Computed values

threefold-coordinated Ge atom with one dangling bond and three Ge neighbours, near the interface between GeO2 and Ge(001), 0.8 Å on the Ge side of interface 1, EF − E_VBM(Ge) = 0, against free H2 molecules / hybrid DFT (HSE06) (remark: one site in one model; not checked against measurements) / formation energy from the H-passivated site (charge +1): 1.16 eV / formation energy from the H-passivated site (charge 0): 0.77 eV / formation energy from the H-passivated site (charge -1): 0.83 eV
glassy InGaZnO4, O atom (bonded to 3 Ga; 3.84 Å from the defect) at an O vacancy holding one H (charge +1; as H on metal; the missing O was bonded to 3 In and 1 Ga; nearest metals In at 2.2 Å, Ga at 2.3 Å, In at 2.3 Å, In at 2.7 Å and Ga at 3.6 Å) / DFT (r2SCAN) (remark: not checked against measurements; a learned potential made the glass; without the cell's charged background, about 0.2 eV higher per unit of positive charge; with the core hole its sign may differ) / initial-state O 1s binding-energy shift (relative to its element's mean in the defect-free film): 0.71 eV / initial-state O 1s binding-energy shift (relative to the same atom without the defect): -0.02 eV
bare molybdenum(110), reaction MoO2Cl2 → MoOCl2* + O* at a full inhibitor layer of hexafluoroacetylacetone (enol) (bound by Hhfac → C5HO2F6* + ½ H2; 2.6 per nm²), in-plane cell area 1.54 nm², pressure of the gas 10 Pa / transition-state theory on optB88-vdW//r2SCAN+rVV10 (remark: not checked against measurements; from a constrained structure, not a true saddle; other bonds change too; the inhibitors move aside, over an unknown barrier; the rate leaves out the wait in a deeper state, so may be far too fast; the top may be a constrained point on the way into the layer; with estimated vibrations) / log10 of the net rate per site in s⁻¹, ignoring competing reactions (250 °C): -8.5 / log10 of the net rate per site in s⁻¹, ignoring competing reactions (400 °C): -6.7 / log10 of the net rate per site in s⁻¹, ignoring competing reactions (550 °C): -5.5
loss of one H atom from adsorbed CHCHCCHO to the Cu(111) surface, leaving CHCHCCO* and H* / rev-vdW-DF2 (remark: this method missed its lab check) / activation barrier from the adsorbed reactant: 0.98 eV
an O vacancy in amorphous In-Ga-Zn oxide (In:Ga:Zn = 2:1:2), mean over samples / HSE06 + transition-state theory with r2SCAN prefactors (remark: a learned potential made the glass; not checked against measurements) / log10 of the defect's diffusivity in cm²/s (at 100 °C, Fermi level at the conduction band minimum, with trapping at charge 0): -20.6 / log10 of the defect's diffusivity in cm²/s (at 200 °C, Fermi level at the conduction band minimum, with trapping at charge 0): -16.6 / log10 of the defect's diffusivity in cm²/s (at 300 °C, Fermi level at the conduction band minimum, with trapping at charge 0): -14.0 / log10 of the defect's diffusivity in cm²/s (at 400 °C, Fermi level at the conduction band minimum, with trapping at charge 0): -12.2
gas-phase dissociative electron attachment e⁻ + MoO2(acac) → MoO(acac) + O⁻, acac: acetylacetonato / PBE0-D3(BJ)//ωB97X-D3(BJ) (remark: not checked against measurements; a ground state's spin is unsure) / thermochemical threshold energy at 0 K: 4.97 eV
the reaction CH3NCH2* → CH3NCH* + H* on Si-terminated hexagonal MoSi2(10-11) / RPBE//rev-vdW-DF2 / activation barrier from the adsorbed reactant: 1.00 eV / energy of the transition state relative to the gas-phase reactant: 0.07 eV
ion-pair production in the gas phase (e + CH2ClBr → CH2Cl⁺ + Br⁻ + e) / B2GP-PLYP-D3(BJ)//ωB97X-D3(BJ) (remark: not checked against measurements) / thermochemical threshold energy at 0 K: 8.11 eV
neutral Sr atom interacting with a neutral Hf atom in vacuum, classical trajectories on the repulsive branch of the lowest potential curve found, at the stated c.m. energy / scalar-relativistic CCSD(T) (remark: not checked against measurements) / momentum-transfer cross section (at 100 eV): 5.13 Å² / momentum-transfer cross section (at 300 eV): 3.24 Å² / momentum-transfer cross section (at 1000 eV): 1.81 Å² / momentum-transfer cross section (at 3000 eV): 1.01 Å²
MgO(100) (clean surface), N atom (bonded to 2 C and Zr, and to Mg of the surface; one of 3 alike) of intact adsorbed ZrCp(NMe2)3, 0.71 nm⁻² coverage / r2SCAN ΔSCF on r2SCAN+rVV10 geometries (remark: not checked against measurements; a bond of the surface opens) / core-level N 1s binding-energy shift (relative to N bonded to 2 C and Zr in gaseous ZrCp(NMe2)3): -0.59 eV / initial-state part of the N 1s shift (relative to N bonded to 2 C and Zr in gaseous ZrCp(NMe2)3): 0.16 eV / final-state (screening) part of the N 1s shift (relative to N bonded to 2 C and Zr in gaseous ZrCp(NMe2)3): -0.75 eV
gas-phase reaction Ir(acac)(CO)2 + H2 → IrH(CO)2 + Hacac, acac: acetylacetonato / transition-state theory on CCSD(T)//PBE0-D3(BJ) (remark: not checked against measurements; the saddle lies below the separated products; oxidative addition wasn't searched) / log10 of the rate per molecule in s⁻¹ under 100 Pa of the co-reactant (200 °C): -10.3 / log10 of the rate per molecule in s⁻¹ under 100 Pa of the co-reactant (300 °C): -7.7 / log10 of the rate per molecule in s⁻¹ under 100 Pa of the co-reactant (400 °C): -5.9
single Co impurity in hydrogenated a-SiC with 42% H, total cell charge +2, mean over cells of the lowest-energy site / DFT (r2SCAN) (remark: this method missed its lab check; the glass is a bond-switching model; charge or spin leaves the guest in some cells) / distance from Co to its nearest atom: 1.57 Å
Ni_5 cluster on a 1T-HfS2 monolayer, most stable structure located, not reacted with the substrate / r2SCAN+rVV10 (remark: this method missed its lab check; rests on an intact structure that is metastable against reacting with the surface) / binding energy per atom against isolated adatoms (positive if bound): -0.37 eV / energy to detach one atom as an isolated adatom: -0.42 eV / energy per atom relative to the bulk metal: 1.00 eV / binding energy per atom against free atoms (positive if bound): 3.85 eV / energy to split into adsorbed clusters of 3 and 2 atoms: -0.07 eV
CH2NH2 surface species on a TaSi2(10-12) slab with silicon termination / optB88-vdW//rev-vdW-DF2 (remark: the same calculation in rev-vdW-DF2 missed its lab check) / formation energy (against CH4(g), NH3(g) and H2(g)): 0.05 eV
orthorhombic (Pca2_1) Hf0.5Zr0.5O2(001) ferroelectric capacitor with Ni(110) electrodes at zero bias, 8 cation layers, ordered alloy, fcc Ni strained to match the film, abrupt interfaces, single domain, polarization referenced to cubic fluorite, layers numbered along the polarization direction / r2SCAN+rVV10 (remark: not checked against measurements) / density of states at the Fermi level in cation plane 7: 0.0033 per eV per cation / density of states at the Fermi level in cation plane 8: 0.062 per eV per cation
gaseous CoBr, name: cobalt monobromide / ωB97M-V without VV10//ωB97X-D3(BJ) (remark: not checked against measurements) / mean static electronic polarizability: 8.10 Å³
monoclinic Ga2O3 (β phase, C2/m) with a substitutional Si density of 9.5×10²⁰/cm³ (2.5% of the Ga lattice sites), neutral impurity under periodic boundary conditions, site surrounded by 4 O, cell held at the undoped r2SCAN lattice, without spin-orbit coupling / TASK on r2SCAN geometries (remark: not checked against measurements) / Fermi level above the conduction band edge: 0.964 eV
solid Ti(C14H18Si2)(NEt2)2 (C14H18Si2 has SMILES C[Si]1(C)c2ccc[c-]2[Si](C)(C)c2ccc[c-]21), molecular solid, P21/c, 4 f.u. per primitive cell, assumed isostructural with the zirconium analogue / r2SCAN+rVV10//rev-vdW-DF2 (remark: the same calculation in rev-vdW-DF2 missed its lab check on differences between like compounds; the molecule's bonding changes as it leaves the crystal) / static sublimation energy (no vibrations): 123.1 kJ/mol / sublimation enthalpy at 298 K (estimated as the static energy minus 2RT): 118.1 kJ/mol
amorphous Ga-Zn-O with Ga:Zn = 1:2, O atom (bonded to 2 Ga and 2 Zn; 3.45 Å from the defect) at interstitial H (charge -1; as a hydroxyl; nearest metals Zn at 2.3 Å, Zn at 2.4 Å, Ga at 2.6 Å, Ga at 2.6 Å and Ga at 2.9 Å) / LAK on r2SCAN geometries (remark: such values missed their lab check; a learned potential made the glass; metals trap two of the electrons, and in HSE06 such forms are almost never as stable as charge +1; the sign means little, as η is near 1) / quadrupole coupling C_Q of ¹⁷O: 2.48 MHz
GaN(10-10) (clean surface), C atom (in C6H18HfN3; bonded to 3 H and N; one of 6 alike) of the adsorbed product of the step Hf(NMe2)4 → Hf(NMe2)3* + NMe2*, 1.01 nm⁻² coverage / PBEsol ΔSCF on r2SCAN+rVV10 geometries (remark: not checked against measurements; the product may have lower forms) / core-level C 1s binding-energy shift (relative to C bonded to 3 H and N in gaseous Hf(NMe2)4): 0.36 eV
Al(Me-amd)(CH3)2 on the Al/Ir-terminated IrAl(110) surface, Me-amd: N,N'-dimethylacetamidinate / rev-vdW-DF2 (remark: this method missed its lab check) / adsorption energy (negative if bound): -1.98 eV / formation energy (against Al(s), CH4(g), NH3(g) and H2(g)): 2.61 eV
third transition state in the aqueous cleavage of the Si-N bond of Si(NHSiH3)3-NH2 (a cluster model of silicon nitride) by water (helped by ethylenediamine), 3 further explicit waters, etchant at 1 mol/L, associative path; at this point: Si-N breaks / B3LYP-D4/C-PCM / Si-N distance (bond to the leaving group): 2.522 Å / magnitude of the imaginary frequency: 118 cm-1
gas-phase ligand-exchange reaction NbCl5 + AlH3 → NbHCl4 + AlH2Cl / ωB97M-V//ωB97X-D3(BJ) / Eckart tunneling factor at the highest transition state (100 °C): 1 / Eckart tunneling factor at the highest transition state (200 °C): 1 / Eckart tunneling factor at the highest transition state (300 °C): 1 / Eckart tunneling factor at the highest transition state (400 °C): 1
W (Im-3m), step along [1-11] on the (110) surface, unreconstructed, one layer high, from the vicinal (6 5 -1) surface with terraces 14.2 Å wide / DFT (PBEsol) (remark: the same calculation in r2SCAN+rVV10 missed its lab check) / step formation energy per period: 569 meV / step formation energy per length: 208.2 meV/Å
dissociation of adsorbed Mo(C6H6)(NH3) into adsorbed Mo(C6H6)(NH2) and H on Mo/N-terminated β-Mo2N(001) / optB88-vdW//rev-vdW-DF2 (remark: this method puts whole depositions too far uphill; close to its periodic image, so may depend on the cell's size) / reaction energy (each species adsorbed separately): -0.61 eV
wet chemical oxidation of the Si-Ge bond in SiGe (cluster model SiH(OH)2-GeH3) by aqueous H2O2, microsolvated by 3 additional H2O, etchant at 1 M, multistep oxidative route, not the lowest identified / ωB97M-V/C-PCM//B3LYP-D4 (remark: this method missed its lab check; ωB97M-V's barriers for Ge and SiGe are far above those from measured etch rates) / Gibbs energy barrier at 25 °C (largest rise from the reactants or any minimum reached first): 121.1 kJ/mol
a free-standing (001) film of 6 cation layers cut from polar orthorhombic (Pca21) ZrO2, polar axis c, 1×2 cell, with 3 × (OH⁻ added on the positive face and H⁺ added on the negative face) per 53 Å² cell / PBEsol on r2SCAN+rVV10 geometries (remark: not checked against measurements; includes the effect of the field from its faces' net charge) / excess energy per surface area (mean of both faces, relative to the crystal and free H2O at 0 K): 0.722 J/m² / energy relative to the bulk monoclinic (P21/c) phase and free H2O at 0 K: 252.8 meV per cation
dimer-reconstructed Si(100)-(2×1) surface with each dimer atom capped by one H, etch step (*Si)2(*SiH)SiH + H(g) → (*Si)2SiH2 + *SiH• (H• breaking the Si-Si dimer bond), 1.18 nm² surface cell / RPBE//r2SCAN+rVV10 (remark: not checked against measurements) / reaction energy (from the separated reactants to the product): -1.08 eV
ferroelectric orthorhombic (Pca2_1) ZrO2(111) sandwiched between short-circuited Mo(111) electrodes, abrupt single-domain model, 6 cation planes across the film, bcc Mo lattice-matched to the film by strain, cubic fluorite as the polarization reference / TASK on r2SCAN+rVV10 geometries (remark: the same calculation in r2SCAN+rVV10 missed its lab check; the electrode is strained by up to 6.8%; includes any change in the interface's bonding) / change in the electron barrier on polarization switching (pointing away from the electrode minus toward it): -0.41 eV
gaseous CoH(CO), name: carbonylhydridocobalt / B2GP-PLYP-D3(BJ)//ωB97X-D3(BJ) (remark: not checked against measurements; the double hybrid and the other functionals disagree) / adiabatic electron affinity: 0.31 eV / anion vertical detachment energy: 0.46 eV
one Pt atom on a substrate-free 1H-MoS2 single layer with an isolated S vacancy in the upper atomic plane of S / r2SCAN+rVV10 (remark: not checked against measurements; assumes that the spin changes freely) / barrier to pass through the sheet from where it lands (from above): 5.72 eV / barrier to pass through the sheet from where it lands (from below): 3.01 eV
gas-phase ion-pair formation e⁻ + Sn(OtBu) → Sn⁻ + OtBu⁺ (rearranged) + e⁻ / B2GP-PLYP-D3(BJ)//ωB97X-D3(BJ) (remark: not checked against measurements) / thermochemical threshold energy at 0 K: 8.04 eV